First-principles data

When Ti2PtSi2 [P4/mbm] is calculated with PET-MAD-S 1.6 (machine-learned potential), the E_form is -0.9 eV atom⁻¹. We ran DFT-PBEsol on the neutral Al vacancy (V_Al) (site 2 of 3) in Al5 Cu1 [P-3m1] (24-atom cell) and found that its density of states within about 0.4 eV of the Fermi energy is 0.365 states/eV per atom. When Cd substituting for Ag (site 2 of 2) in MgAg2SnSe4 [I-4] (1 in 8) is calculated with DFT-r2SCAN, the substitution energy is -0.2 eV. When Au at the Pt position (Au_Pt) in La1 Li1 Pt1 Sn1 [F-43m] (1 in 8) is calculated with WC (remark: doubtful: it includes the strain energy of another functional's geometry), the substitution energy is 1.0 eV. We ran optB88-vdW on Bi1 Ga2 Mg4 N8 Sb1 [Pm] (remark: doubtful) and found that its direction-averaged hole mass mh (harmonic mean) is 1.600 mₑ. When neutral antisite Pt on the Zr sublattice (Pt_Zr) in Mg1 Pd1 Pt1 Zr1 [F-43m] (32-atom cell) is calculated with DFT-r2SCAN, the density of states within about 0.4 eV of the Fermi energy is 0.536 states/eV per atom. We ran DFT (LDA) on the (11-20) surface of Cd3Zn2S2Te3 [R3m] (6.4 Å film) and found that its electron affinity is 4.0 eV. When P substituting for As (5-fold site) in HfZrGe2As2 [P4mm] (1 in 8) is calculated with r2SCAN+rVV10+SOC, the substitution energy is -0.1 eV. We ran MS-B86bl on Sn substituting for Fe in FeSi [Pm-3m] (12.5% Sn) and found that its density of states within about 0.4 eV of the Fermi energy is 0.462 states/eV per atom, its spin polarisation near the Fermi level is 42.92 %, its net magnetic moment of the simulation cell (spin only) is 5.357 μB and its maximum spin magnetic moment on a single atom is 1.022 μB. We ran DFT-r2SCAN on I1 Li1 Ni2 O6 [R3] and found that its maximum spin magnetic moment on a single atom is 1.649 μB. We ran mBEEF on a neutral Ag vacancy in Pd7Ag [Fm-3m] (32-atom cell, Ag-rich) (remark: doubtful: it includes the strain energy of another functional's geometry) and found that its defect formation enthalpy ΔHf is 1.0 eV. We ran DFT-HSE06 on double perovskite Bi2MnNiO6 [P21/c] and found that its calculated largest eigenvalue gap in the neighborhood of the Fermi level is 1.958 eV, its calculated occupied-unoccupied gap is 1.958 eV and its maximum spin magnetic moment on a single atom is 2.858 μB. When the Fe1 La2 Ru1 Si4(0 1 0) surface [Amm2] (6.3 Å film) is calculated with PBEsol+DMFT, the largest paramagnetic-state d-shell local moment at long times is 1.409 μB, the maximum equal-time d-shell moment is 2.092 μB and the quasiparticle mass renormalization is 1.713. We ran vdW-DF2 on the neutral Ga vacancy (V_Ga) (site 5 of 6) in As5 Ga6 In1 P2 [Imm2] (28-atom cell) and found that its calculated largest eigenvalue gap in the neighborhood of the Fermi level is 0.226 eV and its calculated occupied-unoccupied gap is 0.000 eV. When La substituting for Th in Rb2CaThSe4 [P2/m] (1 in 4) is calculated with mBEEF (remark: doubtful: it includes the strain energy of another functional's geometry), the substitution energy is 1.2 eV. We ran HSE12 on the Ag1 Cl1(11-20) surface [R3m] (4.2 Å film) and found that its electron affinity is 3.2 eV. In experiments on Ag1 Cl1 (Fm-3m), the electron affinity is 3 eV. We ran DFT-r2SCAN on the Al2 Ga3 N2 P3(0 1 0) surface [Cm] (3.6 Å film) and found that its electron affinity is 3.3 eV. We ran DFT-PBEsol on Li4 Os4 Pb1 Sn3 V4 [P-43m] and found that its E_form is -0.1 eV atom⁻¹. When Ga1 Li1 Mn2 O6 [R3] is calculated with PBEsol+DMFT, the largest paramagnetic-state d-shell local moment at long times is 2.953 μB and the maximum equal-time d-shell moment is 3.154 μB. We ran MACE-MPA-0 (machine-learned potential) on Al2 As1 Ga3 In1 Sb5 [P1] and found that its GH is 24.23 GPa, its modulus of elasticity (Hill average) is 62.44 GPa, its highest Γ-point phonon frequency of the simulation cell is 303.1 cm^-1, its mixing energy relative to Ga4Al2AsSb5 and In4Al2AsSb5 in the C2 structure is 6.922 meV per atom, its ν (Hill average) is 0.288 and its empirically predicted hardness HV is 3.659 GPa. We ran DFT-r2SCAN on Fe2 Ni3 Pd1 Pt2 [P4mm] and found that its density of states within about 0.4 eV of the Fermi energy is 0.668 states/eV per atom, its spin polarisation near the Fermi level is -53.94 % and its maximum spin magnetic moment on a single atom is 3.456 μB. When the Cu1 Sn1 Zr1(11-20) surface [P-6m2] (4.4 Å film) is calculated with DFT-r2SCAN, the γ_surf is 1.4 J m⁻². When Br at the Se position (Br_Se) in P1 Sc5 Se4 [I4/m] (1 in 12) is calculated with DFT (LDA), the density of states within about 0.4 eV of the Fermi energy is 0.528 states/eV per atom. When Ag1 Ga4 In3 S8 [P4/m] is calculated with DFT-PBEsol (remark: doubtful), the imaginary part of the refractive index at 589 nm is 0.567.